First-principles data

- Mo1 N3 W2 [P-6m2, no. 187]: GGA-PBEsol a-axis lattice constant 2.846 Å, c-axis length 8.583 Å
- Ba3 S7 Ti2 [I4/mmm, no. 139], substitutional P impurity at the S site (site 3 of 3), 1 in 14: r²SCAN a-axis lattice constant 4.801 Å, c-axis length 25.38 Å, avg. dopant–NN distance (2 neighbors) 2.372 Å, lattice volume change on a per-atom basis 0.355 %
- Sc4InGa3N8 [P3m1]: r²SCAN a-axis lattice constant 3.395 Å, c-axis length 21.46 Å
- As4 Au1 La2 Ni3 [P-4m2, no. 115]: r²SCAN a-axis lattice constant 4.336 Å, c-axis length 9.627 Å